First-principles data

According to GFN1-xTB (tight binding), GeSi3C3Sn in P3m1 (+1% uniaxial deformation along [1-100]) has a density of states within about 0.2 eV of the Fermi energy of 0.081 states/eV per atom, a strain energy per atom of 0.646 meV/atom and a longitudinal stress in uniaxial tension (+) or compression (−) of 1.942 GPa.

According to DFT-PBEsol, ZrSnS4 in P-4m2 has an average volume per atom of 21 Å³ per atom.